DFT results

crystal  symmetry  system  theory  remark  total magnetic moment per atom [Bohr magnetons per atom]  observed
FeMnCaAs2  I-4m2  -  PBEsol  -  0.50  -
CrMoSiGe(001) slab  P2_1  t_film = 9.7 Å  PBE  -  0.30  -
H4MnO2Cl2  C2/m  -  r²SCAN  not the ground state  0.56  -
NiFe3P2(100) slab  Pmn2_1  t_film = 5.3 Å  PBEsol  -  0.81  -
tetragonal Fe2B  -  -  optB86b-vdW  -  1.11  saturation moment per atom 1.27 μB (extrapolated to 0 K)
Ni4Pt3Mn5  Pm  -  r²SCAN  not the ground state  1.88  -
NiMnTe2(10-10) slab  P-3m1  t_film = 7.0 Å  PBE  -  0.87  -
NiFe  P-6m2  (11-20) surface, 8.6 Å film  PBEsol  -  1.71  -
Ni2Fe2AsP  R-3m  -  PW91  -  0.22  -
FeB(001) slab  Pnma  t_film = 9.9 Å  LDA (VWN)  -  0.73  -
FeLa2ScO6  R-3  -  r²SCAN  not the ground state  0.50  -
Ni2Fe3  -  slab cut parallel to the (110) plane, approx. thickness: 8 Å, orientation: {321} (parent cubic basis)  PBEsol  -  1.92  -
TiCr2S4(001) slab  C2/m  t_film = 15.8 Å  AM05  -  0.54  -
Mn2Sb(100) slab  P4/nmm  t_film = 3.9 Å  PBEsol  not the ground state  2.23  -
MnO  -  (110) film, about 9 Å thick  PBE  not the ground state  2.38  -
TiO2  -  (001) film, about 9 Å thick, with Se for the outermost O  PBE  -  0.07  -
RuLaSrBaO6  R3  -  optB88-vdW  -  0.30  -
CoF3  R-3c  -  PBE  not the ground state  0.70  -
FeTiI6  R3  two-dimensional (2D) nanosheet, 2L  rVV10  doubtful  0.50  -
PtMnSe2S2  -  two-dimensional (2D) nanosheet  HSEsol  -  0.50  -
NbTaCr2O8  Imm2  -  PBE+rVV10L+U  -  0.50  -
Nb  -  slab cut parallel to the (110) plane, about 9 Å thick, with titanium in place of the outermost niobium  PBEsol  -  0.42  -
CuRbBr3  Pbcn  -  LDA  not the ground state  0.00  -
Fe2AsCl  P4mm  -  LDA  -  1.15  -
Co5Gd  P6/mmm  -  PBEsol+U  not the ground state  2.32  saturation moment per atom 0.217 μB
spinel Cr2CdSe4  Fd-3m  -  LDA  -  0.86  saturation moment per atom 0.849 μB (spinel, single crystal, 4.2 K, flux grown)
GaInO3  -  slab cut parallel to the (100) plane, thickness ≈ 13 Å, indices referred to the ordered cell, Gd substituted for the outermost In  PBEsol  -  0.70  -
MnFe  Pm-3m  (110) surface, 5.9 Å film  r²SCAN  -  2.42  -
Al2CoMn  -  slab cut parallel to the (110) plane, about 8 Å thick, with tin in place of the outermost aluminum  r²SCAN  -  0.73  -
VSe2  P-3m1  two-dimensional (2D) nanosheet, 4L  PBE+D3(BJ)  not the ground state  0.15  -
NiCo(110) slab  P4/mmm  t_film = 3.5 Å  LDA (VWN)  -  1.23  -
CoCl2  P-3m1  two-dimensional (2D) nanosheet, 1 monolayer  TPSS  -  1.00  -